{"formula": "TiPtO₄", "sg": "P2/m", "xc": "SevenNet-l3i5 (machine-learned potential)", "remark": "without LO-TO splitting", "maximum zone-center phonon frequency (no LO-TO splitting) [cm^-1]": 754}